Within DFT (LDA), the (100) surface of LaPd2SbP (P4/nmm) (6.7 Å film) (remark: doubtful) is found to have a density of states within about 0.2 eV of the Fermi level of 0.468 states/eV per atom. RhPd₄Ni₄(110) surface (I4/mmm) (t_film = 11.2 Å) was studied in DFT (r2SCAN), where its density of states within about 0.2 eV of the Fermi level equals 1.004 states/eV per atom and its largest spin moment on one atom equals 1.090 μB. TaCo₃(100) surface (I4/mmm) (t_film = 5.4 Å) was studied in DFT (r2SCAN), where its density of states within about 0.2 eV of the Fermi level equals 0.630 states/eV per atom, its spin polarisation near the Fermi level equals -25.25 % and its largest spin moment on one atom equals 1.837 μB. Within WC, the (110) surface of YSc8 (I4/mmm) (20.7 Å film) is found to have a density of states within about 0.2 eV of the Fermi level of 2.148 states/eV per atom. A (101)-oriented film of BaRu₂As₂ (approximately 8 Å thick, indexed in the ordered unit cell, with Sb on the outermost As sites) was studied in DFT (PBEsol), where its density of states within about 0.2 eV of the Fermi level equals 1.005 states/eV per atom. Ca₂Fe₂Ge₂N (C2/m) was studied in WC, where its density of states within about 0.2 eV of the Fermi level equals 0.466 states/eV per atom. TiV₂Mo(110) surface (Fm3̄m) (t_film = 8.6 Å) was studied in hybrid DFT (HSE06), where its density of states within about 0.2 eV of the Fermi level equals 1.143 states/eV per atom. Within DFT (r2SCAN), WMo₄Ge₁₀(010) surface (Fmmm) (t_film = 8.2 Å) is found to have a density of states within about 0.2 eV of the Fermi level of 0.549 states/eV per atom. Within vdW-DF2, Y3Bi2S (P-3m1) is found to have a density of states within about 0.2 eV of the Fermi level of 0.341 states/eV per atom. Nb₆WRh (I4/mmm) was studied in rev-vdW-DF2, where its density of states within about 0.2 eV of the Fermi level equals 0.756 states/eV per atom. Within DFT (LDA), a (100)-oriented film of FePd₂Cu (~8 Å thick ({110} of the parent tetragonal lattice)) is found to have a density of states within about 0.2 eV of the Fermi level of 0.849 states/eV per atom, a spin polarisation near the Fermi level of -63.55 % and a largest spin moment on one atom of 3.234 μB. The (001) surface of Zr2Ti2N3 (C2/m) (15.3 Å film) was studied in r2SCAN+SOC, where its density of states within about 0.2 eV of the Fermi level equals 0.541 states/eV per atom. Within hybrid DFT (HSE06), Co₄Ni₅(100) surface (I4/mmm) (t_film = 14.7 Å) is found to have a density of states within about 0.2 eV of the Fermi level of 0.209 states/eV per atom, a spin polarisation near the Fermi level of 15.70 % and a largest spin moment on one atom of 2.246 μB. Within hybrid DFT (HSE06), ZrPtGa₂(001) surface (Pnma) (t_film = 19.7 Å) is found to have a density of states within about 0.2 eV of the Fermi level of 0.306 states/eV per atom. Within DFT (PBEsol), NbGa (I4₁/amd) is found to have a density of states within about 0.2 eV of the Fermi level of 0.290 states/eV per atom. Ba₃Ge₄(100) surface (Immm) (t_film = 10.6 Å) was studied in DFT (r2SCAN), where its density of states within about 0.2 eV of the Fermi level equals 0.365 states/eV per atom.